crystal & space group & method & mean density of states in a window of roughly ±0.4 eV centred on EF [states/eV per atom] \\
\hline
B3N2As & P3m1 & r²SCAN & 0.075 \\